DFT results

Ag5CuAl4 in Pm, Au substituting for Ag (site 4 of 5), 1 in 20 by PBEsol => substitution energy -0.47 eV
Mg3HfTi2N6 in C2/m, Si substituting for N (site 2 of 2), 1 in 18 by PBEsol (remark: doubtful) => substitution energy 6.96 eV
zinc-blende GaAs, substitutional chlorine impurity at the arsenic site, 1 out of 27 by PET-OMat-S (machine-learned potential) => substitution energy 0.24 eV
Al₃Ru₄B₂ in No. 123, substitutional gallium impurity at the aluminum site (next to 2 Al, 4 B and 8 Ru), 1 out of 12 by r²SCAN => substitution energy 1.35 eV
HfK₂TeO₆ in No. 225, substitutional niobium impurity at the hafnium site, 1 out of 4 by r²SCAN (remark: doubtful) => substitution energy 3.43 eV
Ni₂TiHfGe₄ in No. 99, substitutional vanadium impurity at the hafnium site, 1 out of 4 by MACE-MPA-0 (machine-learned potential) => substitution energy 1.60 eV
Ru₂NbTi in No. 123, substitutional tantalum impurity at the niobium site, 1 out of 8 by r2SCAN+SOC => substitution energy -0.30 eV
delta-AlLiO₂, substitutional mercury impurity at the aluminum site, 1 out of 10 by vdW-DF-cx (remark: doubtful: it includes the strain energy of another functional's geometry) => substitution energy 9.17 eV
AgSc₃Mg₄ in No. 123, substitutional titanium impurity at the scandium site (14-fold site), 1 out of 12 by r2SCAN+D3(BJ)-ATM (remark: doubtful: the cells may be in different spin or electronic states, so their differences needn't come from the stated change) => substitution energy 0.41 eV
MgRh2NiN in P4/mmm, Mn substituting for Ni, 1 in 6 by vdW-DF2 (remark: doubtful: it includes the strain energy of another functional's geometry) => substitution energy -0.52 eV
1T-PdTe₂, substitutional hafnium impurity at the palladium site, 1 out of 9 by PET-OMAD-S (machine-learned potential) => substitution energy -0.03 eV
VNb₂TaN₄ in No. 187, substitutional tungsten impurity at the vanadium site, 1 out of 4 by HSE06 (remark: doubtful: it includes the strain energy of another functional's geometry) => substitution energy 1.47 eV
Al₂Ni₃ in No. 43, substitutional cobalt impurity at the nickel site (site 1 of 2), 1 out of 18 by SevenNet-0 (machine-learned potential) => substitution energy 0.28 eV
Y4O in Pm-3m, F substituting for O, 1 in 8 by vdW-DF (remark: doubtful: it includes the strain energy of another functional's geometry) => substitution energy 0.57 eV
Y₆As₂SbBi₃ in No. 2, substitutional lanthanum impurity at the yttrium site (next to 3 As and 3 Bi), 1 out of 18 by optB88-vdW (remark: doubtful: it includes the strain energy of another functional's geometry) => substitution energy -0.04 eV
In₄RhCa in No. 51, substitutional tin impurity at the indium site (next to 2 Ca, 8 In and 2 Rh), 1 out of 16 by SevenNet-l3i5 (machine-learned potential) => substitution energy 0.00 eV
AgLa₂F₈ in No. 12, substitutional barium impurity at the lanthanum site, 1 out of 6 by r2SCAN+SOC (remark: doubtful: it includes the strain energy of another functional's geometry) => substitution energy 3.96 eV
Zn₅Y₂Si in No. 11, substitutional copper impurity at the zinc site (3-fold site), 1 out of 20 by r²SCAN => substitution energy 0.22 eV
PtCoIr in No. 107, substitutional nickel impurity at the iridium site, 1 out of 18 by SOGGA (remark: doubtful: it includes the strain energy of another functional's geometry) => substitution energy -0.13 eV
Ge3Si in Pmma, Ga substituting for Ge (site 3 of 3), 1 in 24 by HSE06 => substitution energy 0.55 eV
ZrSc₁₂Mg₃ in No. 123, substitutional lanthanum impurity at the scandium site (site 2 of 5), 1 out of 24 by r2SCAN+SOC (remark: doubtful: it includes the strain energy of another functional's geometry) => substitution energy 0.40 eV
L12 TiAl3 in Pm-3m, Co substituting for Ti, 1 in 8 by MACE-MPA-0 (machine-learned potential) => substitution energy 1.24 eV
ZrHf₄CN₄ in No. 107, substitutional oxygen impurity at the nitrogen site (site 1 of 4), 1 out of 20 by r2SCAN+D3(BJ)-ATM (remark: doubtful: it includes the strain energy of another functional's geometry) => substitution energy -1.24 eV
Nb₂S in No. 12, substitutional selenium impurity at the sulfur site (site 1 of 2), 1 out of 12 by r2SCAN+SOC (remark: doubtful: it includes the strain energy of another functional's geometry) => substitution energy 0.59 eV